DFT (r2SCAN) predicts that an added Rh atom in a-SiN:H (H content 20 at.%) (charge state -1, EF at midgap, averaged over the lowest-energy site of each cell) (remark: not checked against measurements; the glass is a bond-switching model; the glass settled further in some cells) has a solution energy relative to bulk Rh of 1.22 eV and an incorporation energy relative to an isolated Rh atom of -4.19 eV.

LAK on r2SCAN geometries gives an O atom (bonded to 3 In and 1 Zn at 2.10 to 2.14 Å) in amorphous In-Ga-Zn oxide (In:Ga:Zn = 5:1:3) (defect-free, quenched sample 4) (remark: such values missed their lab check; a learned potential made the glass) a ¹⁷O quadrupolar coupling constant C_Q of -2.76 MHz.

harmonic transition-state theory on optB88-vdW//rev-vdW-DF2 predicts that the dissociation of adsorbed OH into adsorbed H and O on Si-terminated Mo5Si3(110) (remark: the same calculation in rev-vdW-DF2 missed its lab check on barriers) has a 200 °C forward rate constant, log10(k/s⁻¹) of 4.0, a 300 °C forward rate constant, log10(k/s⁻¹) of 5.6, a 400 °C forward rate constant, log10(k/s⁻¹) of 6.7 and a base-10 logarithm of the per-site reverse rate constant in s⁻¹ at 300 °C and unit coverages of -1.4.

PBEsol on r2SCAN geometries predicts that a neutral Mo vacancy in Mo2N (space group I41/amd) (remark: not checked against measurements; the host's order may not be its lowest; the perfect host can distort, which makes this less sure) has a defect formation energy with the Mo chemical potential set to bulk Mo of 0.74 eV.

rev-vdW-DF2 gives the adsorbed TaNCl3 species on the N-terminated (10-11) facet of ε-phase TaN a net Bader charge of the adsorbate of -1.00 e, a work function change upon adsorption at one adsorbate per 1.12 nm² of 0.55 eV and a highest-frequency harmonic mode of the adsorbate of 828 cm^-1.

DFT (PBEsol) predicts that the Σ13 (510)[001] symmetric tilt grain boundary in C11b MoSi2 (remark: not checked against measurements) has an ideal work of separation of 4.35 J/m².

HSE06-D3(BJ)//r2SCAN+rVV10 gives the reaction Hf(NMe2)4 → Hf(NMe2)3* + NMe2* (Hf(NMe2)4 = tetrakis(dimethylamido)hafnium) at a full inhibitor layer of ethanol (bound by EtOH + OH* → C2H5O* + H2O; 3.4 per nm²), less one molecule per cell, on amorphous MoO3 surface bearing 4.1 OH groups per square nanometer, a model of the native oxide on Mo metal (1.46 nm² surface unit cell) (remark: not checked against measurements; a structure isn't fully relaxed; from a constrained structure, not a true saddle; one patch of a glass that a learned potential made) an activation barrier from the adsorbed state of 0.77 eV.

CCSD(T)//ωB97X-D3(BJ) gives electron-impact production of I⁺ from gaseous BI with neutral B and 2 free electrons in the final state (remark: not checked against measurements) a thermochemical threshold at 0 K of 13.61 eV.

r2SCAN+rVV10 gives the reaction Si-O + H2O → Si-OH + H-O of one molecule with one Si-O bond in phosphosilicate glass (PSG) with P:Si = 1:8 (Si32P4O74 model) (unreacted host alone, at one 1.62 Å bond selected for a low saddle-point energy, between the attacked Si (bonded to 4 O) and the leaving O (bonded to 2 Si, bond angle 132°)) (remark: the glass is a bond-switching model) a QTAIM charge of the attacked Si center of 3.27 e and an atoms-in-molecules (AIM) net charge of the leaving oxygen of -1.62 e.

DFT (PBEsol) predicts that (Y,Ta)-codoped Hf0.5Zr0.5O2 in the non-polar Pbcn phase, with Y on 3.12% and Ta on 3.12% of cation sites (zero stress, one Hf15Zr15YTaO64 special quasirandom structure (SQS)) (remark: not checked against measurements) has a short lattice constant of the pseudocubic cell of 4.950 angstrom, an intermediate pseudocubic lattice constant of 5.202 angstrom and a longest edge of the pseudocubic cell of 5.697 angstrom.

transition-state theory with Eckart tunneling on CCSD(T)//ωB97X-D3(BJ) predicts that the homogeneous gas reaction AlF3 + H → AlF2 + HF (abstraction by H) (remark: this method's rates of abstraction were about tenfold off measurements) has a log₁₀[k∞(100 °C)/(cm³ molec⁻¹ s⁻¹)] of -22.2, a log₁₀[k∞(200 °C)/(cm³ molec⁻¹ s⁻¹)] of -19.7, a log₁₀[k∞(300 °C)/(cm³ molec⁻¹ s⁻¹)] of -18.0 and a log₁₀[k∞(400 °C)/(cm³ molec⁻¹ s⁻¹)] of -16.8.

PBE0-D3(BJ) gives the gas-phase reaction ZrHCl3 → ZrCl3 + H a length of the Zr-H bond to the dissociating ligand before dissociation of 1.824 angstrom, a Σ(Wiberg-Mayer bond orders) to the leaving ligand of 0.87, a relaxed bond stiffness (inverse compliance) of the bond being cleaved of 175 N/m, a sum of Bader atomic charges over the leaving ligand in the reactant of -0.49 e and an electronic dissociation energy to unrelaxed fragments of 301 kJ/mol.

transition-state theory on optB88-vdW//r2SCAN+rVV10 (no better than guessing on published processes) predicts that the initial uptake of bis(ethylcyclopentadienyl)ruthenium after the inhibitor diethyl sulfide (100 Pa; a layer with a one-molecule gap in each cell wherever it stays) on bare Ru(0001) vs. methylated a-SiO2 as a SiOCH model (2.8 nm⁻² Si-CH3, 1.4 nm⁻² OH) (precursor partial pressure 10 Pa) (remark: r2SCAN+rVV10 missed its lab check on sticking probabilities; first steps on ideal surfaces, not a film's selectivity; one patch of a glass that a learned potential made; the limits are for a further step that takes 1 s or no time; the slab may have a lower form; this approach missed its lab check on selectivity; uptake on Ru(0001) is rough; uptake on SiOCH may be too high) has a lower limit of log_10[R_uptake(Ru(0001))/R_uptake(SiOCH)] at 150 °C of 13.9 and an upper end of the range of log10(rate on Ru(0001) / rate on SiOCH) for uptake at 150 °C of 17.6.

a collision-limit estimate on ωB97M-V//PBE0-D3(BJ) predicts that the gas-phase reaction Li(NEtMe) → Li + NEtMe (remark: not checked against measurements) has a log₁₀ of the upper-bound high-pressure-limit rate coefficient in s⁻¹ at 200 °C of -10.7, a log₁₀ of the upper-bound high-pressure-limit rate coefficient in s⁻¹ at 300 °C of -5.9 and a log₁₀ of the upper-bound high-pressure-limit rate coefficient in s⁻¹ at 400 °C of -2.6.

DFT (r2SCAN) predicts that an O atom (bonded to 4 Zn; 3.82 Å from the defect) at interstitial H (charge -1; as a hydroxyl; nearest metals Zn at 2.3 Å, Zn at 2.6 Å, Zn at 2.6 Å, Zn at 2.6 Å and Zn at 2.7 Å) in amorphous oxide of In and Zn in the atomic ratio 1:2 (remark: not checked against measurements; a learned potential made the glass; it may ionize in a larger cell; metals trap two of the electrons, and in HSE06 such forms are almost never as stable as charge +1; without the cell's charged background, about 0.2 eV higher per unit of positive charge; with the core hole its sign may differ) has an initial-state O 1s core-level binding energy shift relative to the O average in the defect-free film of 0.29 eV and an initial-state O 1s core-level binding energy shift relative to the same atom in the defect-free structure of 0.17 eV.

HSE06 on r2SCAN geometries gives an O atom (neighbours Ga at 1.89 Å (which has 4 O), Zn at 2.11 Å (5 O), In at 2.15 Å (5 O), In at 2.54 Å (6 O); 2.41 Å from the defect) at interstitial H (charge -1; as H on metal; nearest metals Zn at 1.8 Å, Ga at 1.8 Å, In at 2.1 Å, In at 2.7 Å and Zn at 3.1 Å) in amorphous InGaZnO4 (remark: such values missed their lab check; a learned potential made the glass; usually not the lowest form at this charge; the sign means little, as η is near 1) a ¹⁷O quadrupolar coupling constant C_Q of 4.02 MHz and a quadrupolar asymmetry of 0.81.